β-Si3N4(0001) with surface densities of 6.0 nm⁻² for NH2 and 6.0 nm⁻² for NH, band of the antisymmetric Hf-N stretch of NH2 bonded to Hf (2 modes per cell) at the reacting site after the step N-HfCl(NH2)2* + NH3 → N-Hf(NH2)3* + HCl (earlier: HfCl4 binds at N-H and loses Cl as HCl, then NH3 replaces the grafted group's Cl with NH2, releasing HCl (twice)), in-plane cell area of 1.5 nm²
functional: r²SCAN+rVV10
remark: not checked against measurements; the product may have lower forms; less sure, as it couples to atoms that were held
infrared intensity (per cell, field normal to the surface): 5.8 km/mol

ordered ZnSe0.25S0.75 [P-43m], Ti-on-Zn substitution (TiZn), atomically ordered alloy
functional: G0W0@r²SCAN + r²SCAN relaxation energies
remark: less sure for a partly filled d or f shell; the host's gap may be too narrow; not converged with the cell's size; not checked against measurements
transition level above valence band (+2/+1): 1.16 eV